Computed values

We ran the Bethe-Salpeter equation (on r2SCAN's bands) on LuAuO2 (R-3m) and found that its BSE binding energy of the lowest singlet exciton is 0.214 eV, its first bright exciton energy above S<sub>1</sub> is 0.000 meV, its offset above S<sub>1</sub> of the lowest singlet exciton that is not optically dark is 0.000 meV, its total oscillator strength of the first bright excitonic transition is 5.33 per nm³ and its oscillator strength of the first bright exciton along its strongest polarization direction is 8.0 per nm³.

We ran the Bethe-Salpeter equation (on r2SCAN's bands) on BaCaGa4O8 (Imm2) and found that its BSE binding energy of the lowest singlet exciton is 0.453 eV, its first bright exciton energy above S<sub>1</sub> is 0.000 meV, its offset above S<sub>1</sub> of the lowest singlet exciton that is not optically dark is 0.000 meV, its total oscillator strength of the first bright excitonic transition is 0.81 per nm³ and its oscillator strength of the first bright exciton along its strongest polarization direction is 2.4 per nm³.

When Cr2Ta2O11 (R-3m) (gap: HSE06) is calculated with the Bethe-Salpeter equation (on r2SCAN's bands), the BSE binding energy of the lowest singlet exciton is 1.164 eV, the offset above S<sub>1</sub> of the lowest singlet exciton that is not optically dark is 153 meV and the exciton singlet–triplet splitting is 372.2 meV.

We ran the Bethe-Salpeter equation (on r2SCAN's bands) on monoclinic AlNbO4 (C2/m) (gap: HSE06) and found that its BSE binding energy of the lowest singlet exciton is 1.266 eV, its first bright exciton energy above S<sub>1</sub> is 198 meV, its offset above S<sub>1</sub> of the lowest singlet exciton that is not optically dark is 55 meV, its total oscillator strength of the first bright excitonic transition is 0.22 per nm³, its oscillator strength of the first bright exciton along its strongest polarization direction is 0.7 per nm³ and its exciton singlet–triplet splitting is 324.9 meV.

We ran the Bethe-Salpeter equation (on r2SCAN's bands) on O<sub>7</sub>TiV<sub>2</sub> (#205) (gap: HSE06) and found that its BSE binding energy of the lowest singlet exciton is 0.542 eV, its first bright exciton energy above S<sub>1</sub> is 225 meV and its offset above S<sub>1</sub> of the lowest singlet exciton that is not optically dark is 206 meV.

We ran the Bethe-Salpeter equation (on r2SCAN's bands) on CaLa<sub>2</sub>S<sub>4</sub> (#122) (gap: HSE06) and found that its BSE binding energy of the lowest singlet exciton is 0.150 eV and its offset above S<sub>1</sub> of the lowest singlet exciton that is not optically dark is 0.000 meV.

When CKO<sub>3</sub>Rb (#15) is calculated with the Bethe-Salpeter equation (on r2SCAN's bands), the BSE binding energy of the lowest singlet exciton is 2.027 eV, the offset above S<sub>1</sub> of the lowest singlet exciton that is not optically dark is 1810 meV and the exciton singlet–triplet splitting is 287.1 meV.

When Ge<sub>3</sub>Mg<sub>2</sub>O<sub>8</sub> (#12) (gap: HSE06) is calculated with the Bethe-Salpeter equation (on r2SCAN's bands), the BSE binding energy of the lowest singlet exciton is 0.479 eV, the first bright exciton energy above S<sub>1</sub> is 27 meV, the offset above S<sub>1</sub> of the lowest singlet exciton that is not optically dark is 27 meV, the total oscillator strength of the first bright excitonic transition is 0.91 per nm³, the oscillator strength of the first bright exciton along its strongest polarization direction is 2.7 per nm³ and the exciton singlet–triplet splitting is 101.8 meV.

When Ba<sub>2</sub>BiNbO<sub>6</sub> (#148) (gap: HSE06) is calculated with the Bethe-Salpeter equation (on r2SCAN's bands), the BSE binding energy of the lowest singlet exciton is 0.166 eV, the first bright exciton energy above S<sub>1</sub> is 0.000 meV, the offset above S<sub>1</sub> of the lowest singlet exciton that is not optically dark is 0.000 meV, the total oscillator strength of the first bright excitonic transition is 0.31 per nm³ and the oscillator strength of the first bright exciton along its strongest polarization direction is 0.9 per nm³.

When F<sub>7</sub>IXe (#87) (gap: HSE06) is calculated with the Bethe-Salpeter equation (on r2SCAN's bands), the BSE binding energy of the lowest singlet exciton is 3.401 eV, the first bright exciton energy above S<sub>1</sub> is 1671 meV, the offset above S<sub>1</sub> of the lowest singlet exciton that is not optically dark is 1671 meV, the total oscillator strength of the first bright excitonic transition is 0.22 per nm³, the oscillator strength of the first bright exciton along its strongest polarization direction is 0.3 per nm³ and the exciton singlet–triplet splitting is 826.4 meV.

When Mg3Si2O5(OH)4 (P31m) is calculated with the Bethe-Salpeter equation (on r2SCAN's bands), the BSE binding energy of the lowest singlet exciton is 0.882 eV, the first bright exciton energy above S<sub>1</sub> is 0.000 meV, the offset above S<sub>1</sub> of the lowest singlet exciton that is not optically dark is 0.000 meV, the total oscillator strength of the first bright excitonic transition is 1.52 per nm³, the oscillator strength of the first bright exciton along its strongest polarization direction is 2.3 per nm³ and the exciton singlet–triplet splitting is 157.6 meV.

We ran the Bethe-Salpeter equation (on r2SCAN's bands) on alacranite (As<sub>8</sub>S<sub>9</sub>) (#13) (gap: HSE06) and found that its BSE binding energy of the lowest singlet exciton is 0.216 eV and its offset above S<sub>1</sub> of the lowest singlet exciton that is not optically dark is 42 meV.